Calculated properties

compound & space group & system & method & remark & result \\
\hline
GeSi15 & R3 & neutral Si vacancy (site 1 of 7), 32-atom cell, Si-rich & PET-OMAD-S (machine-learned potential) & - & formation energy E_f 1.47 eV \\
Nb₃S₆Sn & P6₃22 & vanadium atom occupying a Nb lattice site (site 2 of 2), 1/12 substitution & SG4 & doubtful: it includes the strain energy of another functional's geometry & ΔE_sub 0.71 eV \\
LaPtSb & P63mc & neutral La vacancy, 24-atom cell & OFR2 & doubtful: the cell isn't fully relaxed & density of states within about 0.4 eV of the Fermi energy 0.485 states/eV per atom \\
GaGeInTe₃ & P3m1 & - & DFT-r2SCAN & doubtful: it includes the strain energy of another functional's geometry & enthalpy of formation -0.18 eV per atom \\